compound & system & method & remark & trap energy ET − EV for the +1/0 transition, with respect to the a-In₂O₃ valence band [eV] \\
\hline
near-interface Al_In plus F in an a-HfO₂/a-In₂O₃ stack & in the amorphous In₂O₃, 0.3 Å away from interface 1 & TASK & one site in one model; one charge is only metastable; the glass itself may hold the carrier; the passivant doesn't stay bonded at the defect; includes a wider rearrangement of the stack; involves a charge at which the stack's own anions bond to each other; its depth differs with its charge; the same calculation in HSE06 missed its lab check & -0.19 \\